Calculated properties

optB88-vdW//rev-vdW-DF2 gives Al(iPr-amd)Cl2 adsorbed on Al-terminated NiAl(100) (iPr-amd: N,N'-diisopropylacetamidinate) (remark: the same calculation in rev-vdW-DF2 missed its lab check on binding energies) a Gibbs free energy change on adsorption (harmonic) at 200 °C and 10 Pa of -1.15 eV, a Gibbs free energy change on adsorption (harmonic) at 300 °C and 10 Pa of -0.80 eV and a Gibbs free energy change on adsorption (harmonic) at 400 °C and 10 Pa of -0.46 eV.